PET-OMat-S (machine-learned potential) gives CrV4Te4 (I4/m, no. 87) an E_f of -0.3 eV per atom.
SevenNet-l3i5 (machine-learned potential) predicts that CoRu2Nb (Pmm2, no. 25) has an E_f of -0.1 eV per atom.
optB88-vdW gives Ga2NiFe4 (R-3m, no. 166) (ε_biax = +1.5% in the (0001) plane, all other strains zero) a density of electronic states g(E) within roughly 0.2 eV on either side of the Fermi level of 0.504 states/eV per atom, a spin polarisation near the Fermi level of 4.03 % and a largest local magnetic moment (spin contribution) of 2.193 μB.
SOGGA predicts that Ge4Sn4S2Te5Se (P2/m, no. 10) (under biaxial strain of -1.5% in the (001) plane) has an atomic volume of 25 A^3/atom.
DFT (PBEsol) gives GeNiSi (Pnma, no. 62) an E_f of -0.2 eV per atom.
DFT (PBEsol) predicts that BiCu3Se4 (P-43m, no. 215) (fixed Cu3BiS4 cell) has a density of electronic states g(E) within roughly 0.2 eV on either side of the Fermi level of 0.386 states/eV per atom.
HSE06 hybrid DFT gives infinite-layer NiLaO2 (5 GPa) a theoretical energy band gap of 0.0 eV.
PET-OMat-S (machine-learned potential) gives Hf4WMn5 (P4/mmm) an atomic volume of 15 A^3/atom.
DFT (PBEsol) predicts that RbBeP (P63/mmc) has an E_f of -0.4 eV per atom.
DFT-LDA gives AuPt4Hf5 (P4/mmm, no. 123) a theoretical energy band gap of 0.0 eV.
vdW-DF2 gives calcite-type cadmium carbonate a mh* (harmonic average over directions) of 1.899 m₀.
r2SCAN meta-GGA gives Bi2RuO6 (C2/m, no. 12) (under biaxial strain of +0.8% in the (100) plane) an a-axis length of 15.78 Å, a lattice constant b of 3.816 Å, a lattice parameter c of 8.120 Å, a density of 8.553 g/cm3, an average nearest-neighbor distance of 2.052 Å and a minimum first-shell distance around Bi of 2.304 Å.
DFT (PBEsol) gives B2 plutonium monoselenide a C12 of 52.79 GPa, a C44 of 43.67 GPa, a largest local magnetic moment (spin contribution) of 5.276 μB, a polycrystalline Poisson's ratio ν (Hill average) of 0.274, a longitudinal wave speed cL in a polycrystal of 3.382 km/s and a polycrystalline transverse sound velocity of 1.889 km/s.
rev-vdW-DF2 gives PbSi4C3Ge2 (Imm2) a density of electronic states g(E) within roughly 0.2 eV on either side of the Fermi level of 0.183 states/eV per atom.
PET-OMAD-S (machine-learned potential) gives Cu2Mo2Nb3 (R3m, no. 160) an E_f of 0.3 eV per atom.
r²SCAN-L gives InMo3O9 (P6mm, no. 183) (+1.2% strain applied along the [0001] axis) a density of electronic states g(E) within roughly 0.4 eV on either side of the Fermi level of 0.223 states/eV per atom, a spin polarisation near the Fermi level of 58.70 % and a largest local magnetic moment (spin contribution) of 0.316 μB.